Simulation summary

- antifluorite Mg2Sn (space group Fm-3m): r2SCAN ΔE_hull 0.0 meV atom⁻¹, cohesive energy (E_coh) 2.49 eV per atom, D_calc 3.60 g/cc, SOC-corrected formation energy -0.262 eV per atom; vs lab value: density = 3.6 g/cm³ (cubic, 298 K), formation enthalpy = -18.3 kcal/mol (298 K)